DFT results

AgInSrZn$_{2}$ in Imm2, orthorhombic
functional: r2SCAN meta-GGA
theoretical E$_{gap}$: 0.00 eV

F$_{6}$InU in Fm-3m, cubic
functional: r2SCAN+U
theoretical E$_{gap}$: 2.48 eV

O$_{4}$SbTa in P-1, triclinic
functional: HSE06 hybrid DFT
theoretical E$_{gap}$: 3.79 eV
expt.: O4SbTa (phase not stated): band gap 3.7 eV (powder)

MnRh$_{2}$Zr$_{3}$ in Cmmm, orthorhombic
functional: r2SCAN meta-GGA
theoretical E$_{gap}$: 0.00 eV

BaFe(SO4)2 in P-1
functional: HSE06 hybrid DFT
theoretical E$_{gap}$: 4.21 eV

Pd$_{4}$Ru in I4/m, tetragonal
functional: r2SCAN meta-GGA
theoretical E$_{gap}$: 0.00 eV

BiCu6Se6 in Pnma
functional: HSE06 hybrid DFT
theoretical E$_{gap}$: 0.00 eV

Na$_{3}$ScSe$_{6}$Y$_{2}$ in C2/m, monoclinic
functional: HSE06 hybrid DFT
theoretical E$_{gap}$: 2.50 eV

C$_{9}$H$_{12}$Cl$_{2}$CuN$_{4}$ in P-1, triclinic
functional: HSE06 hybrid DFT
theoretical E$_{gap}$: 3.17 eV

Ag$_{3}$Br$_{7}$Pd in Cm, monoclinic
functional: r2SCAN+rVV10
theoretical E$_{gap}$: 0.23 eV

C$_{8}$H$_{12}$Ag$_{2}$FeN$_{4}$O$_{2}$S$_{2}$ in P2$_{1}$/c, monoclinic
functional: r2SCAN+rVV10
theoretical E$_{gap}$: 1.79 eV

NiSc$_{2}$Zn$_{16}$ in R3m, rhombohedral
functional: r2SCAN meta-GGA
theoretical E$_{gap}$: 0.00 eV

HKRb$_{2}$Te in P4/mmm, tetragonal
functional: HSE06 hybrid DFT
theoretical E$_{gap}$: 3.26 eV

BiSe$_{6}$Tb$_{2}$Tl$_{3}$ in C2/m, monoclinic
functional: HSE06 hybrid DFT
remark: 4f levels left out
theoretical E$_{gap}$: 1.14 eV

PdS$_{4}$Ti$_{2}$ in Fd-3m, cubic
functional: HSE06 hybrid DFT
theoretical E$_{gap}$: 0.00 eV

CsNpTe2 in P63/mmc
functional: HSE06 hybrid DFT
theoretical E$_{gap}$: 1.43 eV

SeTeY$_{2}$ in R3m, rhombohedral
functional: HSE06 hybrid DFT
theoretical E$_{gap}$: 0.00 eV

Al$_{4}$O$_{7}$Sn in Pmn2$_{1}$, orthorhombic
functional: GW (G0W0@r2SCAN)
theoretical E$_{gap}$: 6.12 eV

CaF$_{5}$Pt in C2/c, monoclinic
functional: HSE06 hybrid DFT
theoretical E$_{gap}$: 2.97 eV

MgS$_{4}$ScZr in Imma, orthorhombic
functional: HSE06 hybrid DFT
theoretical E$_{gap}$: 0.00 eV

AsSc$_{3}$Te$_{2}$ in C2/c, monoclinic
functional: HSE06 hybrid DFT
theoretical E$_{gap}$: 0.00 eV

Cl$_{5}$FeK$_{3}$ in I422, tetragonal
functional: HSE06 hybrid DFT
theoretical E$_{gap}$: 3.67 eV

Cl$_{9}$InMn$_{2}$Rb$_{3}$ in P-3m1, trigonal
functional: r2SCAN+U+rVV10
theoretical E$_{gap}$: 0.00 eV

NaEuCl4 in P2/c
functional: HSE06 hybrid DFT
theoretical E$_{gap}$: 1.96 eV